Q: What does r2SCAN give for As on B's site next to As on B's site in cubic BAs (space group F-43m) (in its lowest form at each charge) (remark: not checked against measurements)?
A: The transition level ε(+1/0) measured from the VBM is 0.69 eV, the ∂(ε(+1/0) − E_VBM)/∂P is -1 meV/GPa and the d[EC − ε(+1/0)]/dP is -6 meV/GPa.

Task: estimate the DD-RSH-CAM result for Nb on Ta's site in ferroelectric LiTaO3 (space group R3c) (remark: less sure for a partly filled d or f shell; the carriers may be the host's own; a charge may not be stable).
Answer: transition level ε(+4/+3) measured from the VBM 1.71 eV, transition level ε(+4/+3) measured down from the CBM 4.83 eV, transition level ε(+3/0) measured from the VBM 1.82 eV and transition level ε(+3/0) measured down from the CBM 4.73 eV

Task: estimate the HISS result for F at the O position next to H in an interstitial position in ordered Hf0.5Zr0.5O2 (space group Pc) (at an O site coordinated by 1 Hf and 2 Zr (mean distance 2.11 Å), magnetic moment 1 μB in charge state +1 and 0 μB in charge state 0, metastable configuration in charge state +1) (remark: one charge is never the lowest (negative U); this method missed its lab check).
Answer: transition level ε(+1/0) measured from the VBM 2.51 eV and transition level ε(+1/0) measured down from the CBM 3.98 eV

Task: estimate the DD-RSH-CAM result for I on Sb's site in Al2SbAs (space group P-4m2) (an ordered alloy) (remark: spin-orbit coupling matters here, and is left out).
Answer: transition level ε(+2/0) measured from the VBM 1.16 eV and transition level ε(+2/0) measured down from the CBM 0.26 eV

Q: What does r2SCAN give for a C antisite on the Si site next to F at the C position in 4H-SiC (space group P63mc) (on the hexagonal site of Si and the quasi-cubic site of C, magnetic moment 0 μB at charge +3 and 1 μB at charge +2, metastable configuration at charge +3) (remark: this method missed its lab check)?
A: The transition level ε(+3/+2) measured from the VBM is 0.47 eV and the transition level ε(+3/+2) measured down from the CBM is 2.14 eV.

Task: estimate the DD-RSH-CAM result for Pd in an interstitial position in normal spinel MgAl2O4 (remark: a lower state may be missing; less sure for a partly filled d or f shell; the host's gap may be too wide; this method missed its lab check).
Answer: transition level ε(0/-2) measured from the VBM 7.87 eV and transition level ε(0/-2) measured down from the CBM 1.37 eV

Q: What does HSE06 give for Y at the Al position in 2H-AlN (spin-polarized, total moment 1 μB at charge state +1 and 0 μB at charge state 0)?
A: The transition level ε(+1/0) measured from the VBM is 0.11 eV and the transition level ε(+1/0) measured down from the CBM is 5.48 eV.

Task: estimate the r2SCAN result for a substitutional S atom next to O in an interstitial position in diamond cubic Si (space group Fd-3m) (lowest-energy configuration for each charge state).
Answer: transition level ε(+2/+1) measured from the VBM 0.18 eV, ∂(ε(+2/+1) − E_VBM)/∂P 11 meV/GPa and d[EC − ε(+2/+1)]/dP -28 meV/GPa

Task: estimate the DD-RSH-CAM result for F in an interstitial position in ordered Ga0.5Al0.5Sb (space group P-4m2) (atomically ordered alloy) (remark: a charge may not be stable; a lower state may be missing; spin-orbit coupling matters here, and is left out; this method missed its lab check).
Answer: transition level ε(+1/-1) measured from the VBM 0.10 eV and transition level ε(+1/-1) measured down from the CBM 1.06 eV

Task: estimate the r²SCAN+rVV10 with spin–orbit coupling result for substitutional defect As_W in an unsupported 2H-WS2 sheet one monolayer thick (remark: such values missed their lab check).
Answer: transition level ε(-1/-2) measured from the VBM 2.27 eV, transition level ε(-1/-2) measured down from the CBM -0.56 eV and (-1/-2) charge transition level relative to the vacuum level -3.45 eV

Task: estimate the r²SCAN with HSE06 band edges result for Pb on Mg's site in rutile MgF2 (space group P42/mnm) (remark: spin-orbit coupling matters here, and is left out; an unsure finite-size correction; the host's gap may be too narrow).
Answer: transition level ε(+2/+1) measured from the VBM 2.12 eV and transition level ε(+2/+1) measured down from the CBM 7.35 eV

Q: What does DD-RSH-CAM give for La at the Sn position in inverse spinel Zn2SnO4 (space group P4122) (remark: less sure for a partly filled d or f shell; a charge may not be stable; the host's gap may be too wide; this method missed its lab check)?
A: The transition level ε(0/-1) measured from the VBM is 2.02 eV and the transition level ε(0/-1) measured down from the CBM is 2.76 eV.

Q: What does HSE06 give for B at the Se position in antimonselite (Sb2Se3) (4c Wyckoff site, 5 Sb neighbors, mean distance 3.00 Å)?
A: The transition level ε(+3/+1) measured from the VBM is 0.98 eV, the transition level ε(+3/+1) measured down from the CBM is 0.46 eV, the transition level ε(+1/-3) measured from the VBM is 1.08 eV and the transition level ε(+1/-3) measured down from the CBM is 0.37 eV.

Task: estimate the dielectric-dependent range-separated hybrid r²SCAN result for Co_Mo with adjacent adsorbed H in monolayer 2H-MoS2 without substrate (remark: its spin or shape changed in this method; such values missed their lab check).
Answer: transition level ε(+2/+1) measured from the VBM -0.16 eV, transition level ε(+2/+1) measured down from the CBM 2.92 eV, (+2/+1) charge transition level relative to the vacuum level -6.82 eV, transition level ε(+1/0) measured from the VBM 0.80 eV, transition level ε(+1/0) measured down from the CBM 1.95 eV and (+1/0) charge transition level relative to the vacuum level -5.85 eV

Task: estimate the G0W0@r²SCAN + r²SCAN relaxation energies result for P in an interstitial position in Si2CN4 (space group Aea2) (remark: a lower state may be missing; the carriers may be the host's own; a charge may not be stable; the host's gap may be too narrow; not converged with the cell's size; not checked against measurements).
Answer: transition level ε(-1/-2) measured from the VBM 5.52 eV

Q: What does r²SCAN+rVV10 on r²SCAN geometries give for an extra La atom in amorphous Y2Si2O7 (mean over cells' lowest sites) (remark: not checked against measurements; a learned potential made the glass)?
A: The transition level ε(+3/+1) measured from the VBM is 3.27 eV.